Calculated properties

MACE-MPA-0+D3(BJ) (machine-learned potential) run on MgPb2I6 (C2/m), two-dimensional (2D) nanosheet, 2-layer finished: cleavage energy = 0.19 J/m²